Calculated properties

PBEsol ΔSCF on r²SCAN+rVV10 geometries predicts that an S atom (bonded to 3 Co of the surface) of reacted SOCl2 (split into S (on Co), O (on Co) and 2 × Cl (on Co)) on Co(0001) (clean surface) (areal coverage of 1.19 per square nanometer) (remark: other products may be lower) has a S 2p3/2 core-level binding energy (CLBE, Fermi-level reference, aligned to one measured peak) of 161.07 eV.